Q: What does G0W0 with spin-orbit coupling give for tetragonal Bi2 O1 Sr4 in #107?
A: The computed band gap is 1.42 eV.

In experiments on HfTiO4 (orthorhombic, Pbcn), the optical gap is 3.42 eV (film, annealed, indirect allowed transition, XPS Hf:Ti 0.38:0.62, optical absorption).
Q: What does HSE06 give for HfTiO4 in P21212?
A: The computed band gap is 4.34 eV.

Q: What does HSE06 give for cubic magnesium dinitrate in #205?
A: The computed band gap is 5.95 eV.

Task: estimate the HSE06 result for orthorhombic Nd1 Se2 Te1 in #63 (remark: 4f levels left out).
Answer: computed band gap 0.00 eV

Q: What does HSEsol give for monoclinic Al31 B1 P16 Sb16 in #5?
A: The computed band gap is 1.66 eV.

Task: estimate the G0W0 with spin-orbit coupling result for orthorhombic sodium tetrachloroindate in #60.
Answer: computed band gap 6.24 eV

Q: What does DD-r2SCANH with spin-orbit coupling give for rhombohedral As4 Ga4 S1 Zn1 in #160?
A: The computed band gap is 1.47 eV.

Task: estimate the HSE06 result for orthorhombic As2 K2 Si1 in #72.
Answer: computed band gap 1.72 eV

Task: estimate the r2SCAN+rVV10 result for monoclinic As1 P3 Si2 Zn2 in #5.
Answer: computed band gap 1.43 eV

Q: What does GW (G₀W₀@r2SCAN) give for monoclinic As1 Bi1 Te3 in #11 (start: r²SCAN)?
A: The computed band gap is 0.86 eV.

Q: What does an optimally tuned hybrid with spin-orbit coupling give for BaCaGa4O8 in Imm2?
A: The computed band gap is 6.05 eV.

Q: What does HSE06 give for tetragonal Ag2 Ge1 Te4 Zn1 in #82?
A: The computed band gap is 0.86 eV.